With r2SCAN, we obtain for La4 Si1 Te3 [I4/mmm, No. 139] a plasma energy in r2SCAN of 3.52 eV, a resistivity at 300 K of a square wire 8 nm wide in r2SCAN of 44.9 μΩ cm, a phonon-limited resistivity at 77 K by Ziman's formula in r2SCAN of 5.46 μΩ cm, a rise of the phonon-limited resistivity with temperature at 300 K of 0.35 % per K, a Drude lifetime of the electrons at 300 K in r2SCAN of 13.4 fs and a ratio of the highest to the lowest resistivity by direction in r2SCAN of 1.41.